Simulation summary

BEEF-vdW gives tetragonal Sc4AuGa3 [P4/mmm, no. 123] (remark: doubtful: it includes the strain energy of another functional's geometry) a ΔEf of -0.61 eV atom⁻¹.